Computed values

| Formula | Symmetry | System | Functional | Result | observed |
|---|---|---|---|---|---|
| TiRuO4 | P-421m | +1% uniaxial strain along [001], other dimensions held | SevenNet-0 (machine-learned potential) | strain energy E<sub>s</sub> 1.156 meV per atom; uniaxial stress σ (positive in tension) 3.337 GPa | - |
| Cd<sub>4</sub>Pb<sub>2</sub>S<sub>3</sub>Se<sub>3</sub> | P3m1 | - | GGA-PBE | effective mass of electrons 0.30 m₀ | - |
| ordered CdS<sub>0.2</sub>Se<sub>0.8</sub> | R3m | +2% biaxial strain in the (001) plane | rSCAN | mean atomic volume 29 Å³/atom | - |
| ordered Mg<sub>0.875</sub>Zn<sub>0.125</sub>O | P2/m | +2.4% shear strain between [100] and [010] | r²SCAN | nearest-neighbor distance averaged over all atoms 2.085 Å; smallest first-neighbour distance of zinc 2.113 Å; longest Zn–neighbour distance in the first coordination sphere 2.151 Å | - |
| NiAl | C2/m | -2% biaxial strain in the (010) plane | r²SCAN | longest Ni–neighbour distance in the first coordination sphere 2.758 Å; (010) out-of-plane strain 2.053 % | - |
| In<sub>5</sub>GaAsBi<sub>5</sub> | Pmm2 | - | PBE+D3 | calculated band gap E<sub>g</sub> 0.0 eV | - |
| BaPbHf<sub>2</sub>O<sub>6</sub> | P4/mmm | - | PBE0@PBE | calculated band gap E<sub>g</sub> 5.5 eV | - |
| WMoGeSi3 | Cm | +3% biaxial strain in the (001) plane | PET-MAD-S 1.6 (machine-learned potential) | strain energy E<sub>s</sub> 31.62 meV per atom; half-trace of the in-plane stress tensor (compression negative) 11.79 GPa | - |
| AuCuP | P4/nmm | - | GGA-PBEsol | calculated density 10.38 g/cc; nearest-neighbor distance averaged over all atoms 2.348 Å; lattice parameter a 4.055 Å; c lattice constant 5.673 Å; average first-shell bond length around the P site 2.210 Å | - |
| K<sub>2</sub>NiO<sub>2</sub> | I4/mmm | -2% biaxial strain in the (001) plane | GGA-PBEsol | wavenumber of the lowest-lying optical phonon at the Brillouin zone centre (negative if imaginary) 91.51 cm⁻¹ | - |
| NiO | P4<sub>2</sub>/mmc | -2% uniaxial strain along [100] | GGA-PBEsol | calculated band gap E<sub>g</sub> 0.0 eV | unstrained NiO (Fm-3m): band gap 3.6 eV |
| TiIr<sub>2</sub>PtSi<sub>4</sub> | Pm | -1% uniaxial strain along [010] | GGA-PBEsol | N(E) within ~0.2 eV of E<sub>F</sub> 0.477 states/eV per atom; strain energy E<sub>s</sub> 0.347 meV per atom; uniaxial stress σ (positive in tension) -0.863 GPa | - |